First-principles data

Ta$_3$AlC$_2$ MAX phase, +1.5% strain along [0001], no Poisson relaxation by r2SCAN meta-GGA => mean distance to the closest neighbouring atom 2.314 Å, d$_{min}$(Ta–first shell) 2.194 Å, longest Ta bond length in the first coordination shell 2.218 Å
trigonal TiMo$_2$Se$_6$ (titanium molybdenum selenide) (P3m1, no. 156), -1.5% equibiaxial strain in (0001), other strain components zero by r2SCAN+D3(BJ) => mean distance to the closest neighbouring atom 2.521 Å, d$_{min}$(Mo–first shell) 2.523 Å, longest Mo bond length in the first coordination shell 2.525 Å
orthorhombic Rb$_2$PbSb$_2$ (rubidium lead antimonide) (Ibam, no. 72), in the unit cell of Cs$_2$PbSb$_2$ by r2SCAN meta-GGA => mean distance to the closest neighbouring atom 3.343 Å, avg. NN distance at the Rb site (8 neighbors) 4.031 Å
LiFeF6 (R-3), +3.6% shear strain between [0001] and [11-20] by HSE06 hybrid DFT => mean distance to the closest neighbouring atom 1.774 Å, d$_{min}$(F–first shell) 1.739 Å, longest F bond length in the first coordination shell 1.740 Å